According to r2SCAN, Mg3Rh2H12 [P-3] has a theoretical bandgap of 2.7 eV. According to r2SCAN+U, Mn$_{6}$Fe$_{17}$O$_{32}$ [P$\bar{1}$] has a theoretical bandgap of 0.8 eV. According to HSE06, Ba$_{3}$Mn$_{2}$As$_{2}$Te$_{2}$ [I4/mmm] has a theoretical bandgap of 1.5 eV. According to HSE06, KNdTc$_{2}$O$_{6}$ [R32] (remark: 4f levels left out) has a theoretical bandgap of 2.7 eV. At the r2SCAN level, ZnMo$_{3}$N$_{6}$ [R3m] shows a theoretical bandgap of 1.4 eV. At the HSE06 level, CaCePaO5F [Cm] shows a theoretical bandgap of 3.7 eV. At the HSE06 level, BaRuF5 [P212121] shows a theoretical bandgap of 2.6 eV. At the GW (G₀W₀@HSE06) level, Li$_{2}$HgZnI$_{4}$ [I$\bar{4}$2m] shows a theoretical bandgap of 4.2 eV. At the r2SCAN level, AgThNTe [P4/nmm] shows a theoretical bandgap of 1.7 eV. According to rev-vdW-DF2, MoS2 [P42/nmc] has a theoretical bandgap of 0.0 eV. According to r2SCAN+rVV10, (BF$_{3}$)(PF$_{3}$) [P2$_{1}$] has a theoretical bandgap of 5.9 eV. According to r2SCAN, PdNbO$_{4}$ [P2$_{1}$/c] has a theoretical bandgap of 0.0 eV.